We ran ωB97M-V//ωB97X-D3(BJ) on the gas-phase dissociative ionization e⁻ + MoH(CO)3 → Mo(CO)3 + H⁺ + 2 e⁻ (remark: not checked against measurements) and found that its thermochemical threshold energy at 0 K is 15.31 eV.

When a Ga atom (bonded to 5 O; 3.73 Å from the defect) at interstitial H (charge -1; as H on metal; nearest metals Zn at 1.6 Å, In at 2.0 Å, In at 3.3 Å, Ga at 3.4 Å and In at 3.6 Å) in amorphous In-Ga-Zn oxide (In:Ga:Zn = 2:2:1) is calculated with HSE06 on r2SCAN geometries (remark: such values missed their lab check; a learned potential made the glass; usually not the lowest form at this charge; includes a lasting rearrangement of the glass), the quadrupole coupling C_Q of ⁷¹Ga is 7.9 MHz.

We ran optB88-vdW//r2SCAN+rVV10 on the reaction Mo(C6H6)2 → C12H11Mo* + H* (by C-H scission) at a full inhibitor layer of butanethiol (bound by BuSH → C4H9S* + ½ H2; 5.9 per nm²), less one molecule per cell, on Mo(110) (clean surface) (1.54 nm² surface unit cell) (remark: not checked against measurements; a spectator ligand has slipped on or left its metal; a structure isn't fully relaxed) and found that its transition-state energy (relative to the separated reactants) is 2.63 eV, its shift of the transition-state energy by the inhibitor (inhibited less uninhibited surface, each at its best site) is 5.26 eV and its reaction energy (from the separated reactants to the adsorbed products) is 1.59 eV.

When acid hydrolysis of the Ge–N bond by aqueous H3O⁺ in the Ge(OH)3-NHGe(OH)3 cluster model of an oxidized germanium nitride surface (1 M etchant, 3 more waters treated explicitly, associative channel) is calculated with r2SCAN-D4/SMD//B3LYP-D4 (remark: this method missed its lab check), the Gibbs energy of the reactant complex relative to the separated reactants (25 °C) is 8.0 kJ/mol, the Gibbs energy of the first transition state relative to the separated reactants (Ge-O forms, 25 °C) is 20.7 kJ/mol, the Gibbs energy of the intermediate relative to the separated reactants (adduct, 25 °C) is 2.0 kJ/mol, the Gibbs energy of the second transition state relative to the separated reactants (Ge-N breaks and H transfer, 25 °C) is 27.3 kJ/mol and the Gibbs energy of the product complex relative to the separated reactants (25 °C) is -30.2 kJ/mol.

When lanthanum-doped wurtzite Al0.75Sc0.25N (16.7% of cation sites) (0% biaxially strained (0001) film, disorder represented by a single Al28Sc12La8N48 SQS, concerted polarization flip through the flat-layered hexagonal structure) is calculated with DFT (LDA) (remark: not checked against measurements), the switching barrier is 274.1 meV per formula unit, the energy of the reversed state relative to the start, with the dopants left in place is -6.6 meV per formula unit and the spontaneous polarization (half the charge switched along c) is 103.7 μC/cm².

When one impact of a neutral 14 eV Ar atom on (0001) graphite surface (impact at 60° to the surface normal on a slab at 0 K, incoming line at perpendicular distances of 1.80 and 0.95 Å from two uppermost C atoms, depth positive below the highest host atom and negative above) is calculated with r2SCAN molecular dynamics (remark: one trajectory, not a mean), the kinetic energy of the projectile (at 1.3 fs) is 14.03 eV, the kinetic energy of the projectile (at 9.2 fs) is 14.00 eV, the kinetic energy of the projectile (at 17.1 fs) is 13.83 eV, the kinetic energy of the projectile (at 25.1 fs) is 13.29 eV, the kinetic energy of the projectile (at 33.4 fs) is 12.29 eV and the kinetic energy of the projectile (at 42 fs) is 11.08 eV.

When the reaction MoOCl4 → MoOCl3* + Cl* at a full inhibitor layer of butanethiol (bound by BuSH → C4H9S* + ½ H2; 5.6 per nm²) on clean TiN(100) (in-plane cell area 1.78 nm², pressure of the gas 10 Pa) is calculated with transition-state theory on rev-vdW-DF2//r2SCAN+rVV10 (remark: not checked against measurements; from a constrained structure, not a true saddle; its electronic state is in doubt; the adsorbed precursor is ionized, so this holds only at about one per cell; the inhibitors move aside, over an unknown barrier; the reference layer relaxed to a lower form; with estimated vibrations), the log10 of the rate constant of the reaction from the adsorbed state in s⁻¹ (400 °C) is -9.5.

We ran DFT-PBEsol on S migration by the interstitial mechanism in α-Al2O3 in R-3c (path: the lowest for long-range travel, charge +2) (remark: a rival form or path lies close; not checked against measurements) and found that its migration volume (positive if pressure raises the barrier) is 2.9 Å³, its slope of the migration barrier with tensile biaxial strain in the (001) plane is -36 meV/%, its slope of the migration barrier with tensile strain under uniaxial stress along [100] (minimum over orientations) is -85 meV/% and its slope of the migration barrier with tensile strain under uniaxial stress along [100] (maximum over orientations) is 87 meV/%.

We ran collision-limit rate theory on PBE0-D3(BJ)//ωB97X-D3(BJ) on TaF5 + Al(CH3)2Cl → TaClF4 + Al(CH3)2F (gas-phase ligand exchange) (remark: not checked against measurements; no saddle was found, and the real rate may be far lower; the pair may be trapped as a complex) and found that its log10 of an upper bound on the rate constant in cm³ molecule⁻¹ s⁻¹ (100 °C, high-pressure limit) is -10.3, its log10 of an upper bound on the rate constant in cm³ molecule⁻¹ s⁻¹ (200 °C, high-pressure limit) is -10.0, its log10 of an upper bound on the rate constant in cm³ molecule⁻¹ s⁻¹ (300 °C, high-pressure limit) is -9.9 and its log10 of an upper bound on the rate constant in cm³ molecule⁻¹ s⁻¹ (400 °C, high-pressure limit) is -9.8.

When the reaction O-H* + SiH2I2 → O-SiHI2* + H2 on amorphous SiO2 with 4.1 OH per nm² (1.45 nm² cell) is calculated with r2SCAN+rVV10 (remark: not checked against measurements; one patch of a glass that a learned potential made; the slab has a lower form), the reaction energy (from the separated reactants to the adsorbed products) is -1.06 eV, the reaction energy (from the separated reactants to the separated products) is -1.03 eV and the desorption energy of the gaseous product is 0.04 eV.

We ran r2SCAN with semicore states on an O atom (bonded to 1 In and 2 Zn at 1.93 to 2.12 Å) in InGaZnO4 with an amorphous structure (quenched, defect-free, sample ID 3) (remark: such values missed their lab check; a learned potential made the glass) and found that its quadrupole coupling C_Q of ¹⁷O is 4.26 MHz.

When CH2CCHC adsorbed on Co/Si-terminated CoSi(100) precovered with 13.7 Si per nm² (1.17 nm² cell) is calculated with rev-vdW-DF2, the shortest bond from adsorbate C to surface Si is 1.84 Å, the longest C-C bond length within the adsorbate is 1.47 Å and the longest C-H bond length within the adsorbate is 1.10 Å.

We ran rev-vdW-DF2 on the band of the Si-H stretch of SiH bonded to three Si (2 modes per cell) at the reacting site before the step SiH2CH3* → SiH* + CH4(g) (at two bonded surface atoms (Si-SiH2CH3 and Si-H)) on otherwise hydrogen-covered silicon (110) face (1.3 nm² supercell) (remark: not checked against measurements) and found that its infrared intensity (per cell, field normal to the surface) is 11 km/mol.

When a free pair of neutral chlorine and barium atoms (lowest-energy electronic solution found, classical scattering integral over the repulsive part of the pair potential, energy as ECM) is calculated with scalar-relativistic ωB97M-V (remark: not checked against measurements), the momentum-transfer cross section (at 100 eV) is 4.94 Å², the momentum-transfer cross section (at 300 eV) is 2.91 Å², the momentum-transfer cross section (at 1000 eV) is 1.41 Å² and the momentum-transfer cross section (at 3000 eV) is 0.681 Å².

When the gas-phase reaction SiCl3(dmp) → SiCl3 + dmp (dmp: 3-dimethylaminopropyl) is calculated with a collision-limit estimate on ωB97M-V//PBE0-D3(BJ) (remark: not checked against measurements), the log10 of an upper bound on the high-pressure rate constant in s⁻¹ (200 °C) is -22.5, the log10 of an upper bound on the high-pressure rate constant in s⁻¹ (300 °C) is -14.9 and the log10 of an upper bound on the high-pressure rate constant in s⁻¹ (400 °C) is -9.5.

When Hf(NEtMe)4 adsorbed on 4H-SiC(0001), with one OH on each top Si atom (intact molecule, surface coverage 0.56 nm^-2) is calculated with r2SCAN+rVV10 (remark: not checked against measurements; an idealized termination), the adsorption energy (negative if bound) is -0.77 eV.

When a free pair of neutral lithium and titanium atoms (lowest-energy electronic solution found, classical scattering integral over the repulsive part of the pair potential, energy as ECM) is calculated with scalar-relativistic MP2 (remark: not checked against measurements), the momentum-transfer cross section (at 100 eV) is 1.60 Å², the momentum-transfer cross section (at 300 eV) is 0.750 Å², the momentum-transfer cross section (at 1000 eV) is 0.293 Å² and the momentum-transfer cross section (at 3000 eV) is 0.103 Å².

We ran r2SCAN+rVV10//PBE0-D3(BJ) on the gas-phase reaction AlH(CH3)2 → Al(CH3) + CH4 (remark: not checked against measurements) and found that its reaction enthalpy at 298 K is 120.5 kJ/mol.

When the reaction NbI5* + Si* → NbI4* + SiI* on Si-terminated NbSi2(10-12) is calculated with harmonic transition-state theory on r2SCAN+rVV10//rev-vdW-DF2 (remark: the same calculation in rev-vdW-DF2 missed its lab check on barriers; the surface itself rearranges; a pose with a barely broken bond is lower; only an estimate, as no saddle converged), the log10 of the backward rate constant in s⁻¹ (300 °C, per site at unit coverages) is -7.3.

When the reaction NH2* + pyrrole → NC4H4* + NH3 on amorphous Si3N4 with 4.3 NH2 and 4.3 NH per 100 Å² of surface (in-plane cell area 1.16 nm², pressure of the gas 10 Pa) is calculated with transition-state theory on HSE06-D3(BJ)//r2SCAN+rVV10 (remark: r2SCAN+rVV10 missed its lab check on sticking probabilities; its edge-sharing tetrahedra may be unusually reactive; one patch of a glass that a learned potential made; the slab has a lower form; with estimated vibrations), the log10 of the net rate per site in s⁻¹, ignoring competing reactions (150 °C) is -11.1, the log10 of the net rate per site in s⁻¹, ignoring competing reactions (250 °C) is -9.0, the log10 of the net rate per site in s⁻¹, ignoring competing reactions (350 °C) is -7.6 and the log10 of the net rate per site in s⁻¹, ignoring competing reactions (450 °C) is -6.6.

We ran HSE06 on r2SCAN+rVV10 geometries on wurtzite Al0.67Sc0.33N carrying Ca on the cation sublattice at 2.08% site occupancy and O on the anion sublattice at 2.08% site occupancy (fully relaxed, one Al31Sc16CaN47O SQS, uniform switching through the layered hexagonal (P6_3/mmc) structure) and found that its calculated band gap (at the transition state) is 3.0 eV.

We ran B2GP-PLYP-D3(BJ)//ωB97X-D3(BJ) on the gas-phase dissociative ionization e⁻ + AlMe2(SH) → AlMe(SH) + CH3⁺ + 2 e⁻ (remark: not checked against measurements) and found that its thermochemical threshold energy at 0 K is 13.21 eV.

We ran ωB97M-V/SMD//B3LYP-D4 on the aqueous cleavage of the Ti-N bond of Ti(OOH)(OH)2-NHTi(OH)3 (a cluster model of titanium nitride in peroxide) by HO2⁻ (keeping its O-O bond) (microsolvated by 3 extra waters, 1 mol/L etchant, metal binds the entering ligand first) (remark: this method missed its lab check; includes the metal's uptake of water; the metal may hold too few waters; forms with a further bridge, which can be much lower, were left out) and found that its electronic energy of the reactant complex relative to the separated reactants is -116.9 kJ/mol, its electronic energy of the first intermediate relative to the separated reactants (with the bond whole and a new group other than water on the metal) is -122.2 kJ/mol, its electronic energy of the second transition state relative to the separated reactants (2 H transfers) is -97.8 kJ/mol, its electronic energy of the second intermediate relative to the separated reactants (with the bond whole and a new group other than water on the metal) is -138.0 kJ/mol, its electronic energy of the third transition state relative to the separated reactants (Ti-O forms and H transfer) is -126.3 kJ/mol and its electronic energy of the third intermediate relative to the separated reactants (with the bond whole and a new group other than water on the metal) is -163.1 kJ/mol.

We ran HSE06 on r2SCAN+rVV10 geometries on ZrO2 (polar orthorhombic, No. 29) doped with Y on 3.12% of cation sites and F on 1.56% of anion sites (zero stress, single Zr31YO63F SQS cell, homogeneous polarization switching with polar and spacer layers interchanged) and found that its calculated band gap (at the transition state) is 5.8 eV.